Calculated properties

ωB97M-V/SMD//B3LYP-D4 with 12 explicit outer waters run on aqueous-phase process [Sc(NH2OH)(H2O)6]³⁺ → [Sc(NH2O)(H2O)5]²⁺ + H2O + H⁺, ligand, in any protonation state: hydroxylamine (remark: this method missed its lab check; the method's mean absolute error on like measurements is 1.6 log units; a structure keeps a stray imaginary mode) finished: pKa at 25 °C = 3.2, standard Gibbs energy of reaction at 25 °C = 18.1 kJ/mol
PBEsol on r²SCAN geometries run on titanium monosilicide (#62), Cd_{i} diffusion, b < c < a (remark: not checked against measurements) finished: migration barrier (in all three dimensions) = 2.31 eV, solution energy at the highest saddle (against bulk Cd) = 7.90 eV, energy of the true interstitial above the lowest form, where it takes a host atom's site = 0.98 eV, migration barrier as a true interstitial, never resting on a host atom's site = 1.37 eV
LAK on r²SCAN geometries run on Si3Ge (P-4m2) with N on 0.521% of the Si sites (1.9×10²⁰ cm⁻³), ordered alloy, periodic array of neutral dopants, site beside 4 Si, at the undoped r2SCAN lattice, site symmetry m, no spin-orbit coupling (remark: not checked against measurements) finished: magnetic moment per dopant = 1 μB, magnetic moment on N = 0.06 μB, magnetic moment on N's neighbors = 0.26 μB
PBEsol on HSE06 geometries run on 4H-silicon carbide (#186), molybdenum interstitial, 4H polytype, charge +3, spin 3/2, about C3v symmetry, nucleus: Si with 4 C at 1.76 to 2.06 Å and 1 Mo at 2.27 Å, 2.27 Å from the atom with the most spin, mean of 3 alike (remark: the ground state is unsure) finished: net spin on the atom (in its Voronoi cell) = 0.064 electrons
r²SCAN with semicore states run on amorphous In-Ga-O with In:Ga = 1:1, O atom (bonded to 3 In and 1 Ga at 1.89 to 2.59 Å), no defects, quench #5 (remark: such values missed their lab check; a learned potential made the glass) finished: quadrupole coupling C_Q of ¹⁷O = -3.35 MHz
PBEsol ΔSCF on r²SCAN+rVV10 geometries run on Ru(0001) with a quarter monolayer of atomic oxygen adsorbed at hcp hollows in a (2×2) arrangement, C atom (in CH3; bonded to 3 H, and to Ru of the surface) of the adsorbed product of the step InMe3 → InMe2* + Me*, areal coverage of 0.99 per square nanometer (remark: its lab check passed, but had no case like this; the product may have lower forms) finished: core-level C 1s binding energy (from the Fermi level, calibrated to one measured line) = 283.24 eV
binary-encounter-Bethe (BEB) theory on G0W0 levels//ωB97X-D3(BJ) run on gaseous BH(OH), name: hydrido(hydroxo)boron (remark: not checked against measurements) finished: electron-impact ionization rate coefficient (Maxwellian electrons, kT = 2 eV) = 1.8e-16 m³/s, electron-impact ionization rate coefficient (Maxwellian electrons, kT = 3 eV) = 1.1e-15 m³/s, electron-impact ionization rate coefficient (Maxwellian electrons, kT = 5 eV) = 6.2e-15 m³/s, electron-impact ionization rate coefficient (Maxwellian electrons, kT = 10 eV) = 3e-14 m³/s
HSE06 on r²SCAN geometries run on amorphous In-Ga-O with In:Ga = 1:2, O atom (bonded to 2 In and 1 Ga; 3.03 Å from the defect) at an O vacancy (charge 0; the missing O was bonded to 1 In and 2 Ga; nearest metals Ga at 1.6 Å, In at 1.7 Å, Ga at 1.9 Å, Ga at 3.0 Å and Ga at 3.4 Å) (remark: such values missed their lab check; a learned potential made the glass) finished: quadrupole coupling C_Q of ¹⁷O = 4.43 MHz
LC-ωPBE-D3(BJ)/SMD//B3LYP-D4 run on Si(SiH3)2(OH)-H + H2O2 + HF reaction in water oxidizing the Si-H bond (silicon cluster model), +3 explicit H2O, [preassociated etchant] = 1 M, stepwise oxidation (remark: this method missed its lab check; the change with temperature is unreliable) finished: log10 of the Eyring rate per bond in s⁻¹ (80 °C, 1 mol/L of preassociated etchant) = -7.4
r²SCAN molecular dynamics run on clean (100) surface of silicon with buckled dimers in a p(2×2) arrangement, one impact of a neutral 25 eV Ne atom, normal incidence, impact parameters 1.79 Å to top-layer Si and 0.84 Å to Si at depth 1.4 Å, slab at 0 K, depth measured from the topmost host atom, positive inward (remark: one trajectory, not a mean) finished: gain in potential energy (at 25.1 fs) = 8.48 eV, gain in potential energy (at 28.5 fs) = 7.82 eV, gain in potential energy (at 50.1 fs) = 9.32 eV, gain in potential energy (at 87 fs) = 16.10 eV, gain in potential energy (at 128.5 fs) = 16.72 eV, gain in potential energy (at 167.9 fs) = 13.44 eV
optB88-vdW on rev-vdW-DF2 geometries run on bare rutile GeO2(110), ordered monolayer of the phosphonic acid C8H19O3P (R-PO(OH)2 → RPO3H* + H*, R = octyl, H* on a surface anion), surface density 3.74 molecules per nm², 2 in each cell (remark: not checked against measurements; sensitive to the slab's thickness; a proton has passed between the heads, so the equation gives their average form) finished: reaction energy per molecule (from the uncoated surface and the gas, negative if favourable) = -3.47 eV
PBE0-D3(BJ)/SMD//B3LYP-D4 run on aqueous oxidation of the Si-Si bond of Si(SiH3)3-SiH3 (a silicon cluster model) by H2O2 with F⁻, +3 explicit H2O, [preassociated etchant] = 1 M, stepwise oxidation (remark: this method missed its lab check) finished: Gibbs energy of the reactant complex relative to the separated reactants (25 °C) = 21.4 kJ/mol, Gibbs energy of the intermediate relative to the separated reactants (with the bond broken and nothing in its place, 25 °C) = 40.5 kJ/mol, Gibbs energy of the second transition state relative to the separated reactants (2 Si-O bonds form, O-O breaks and H transfer, 25 °C) = 88.2 kJ/mol, Gibbs energy of the product complex relative to the separated reactants (25 °C) = -426.7 kJ/mol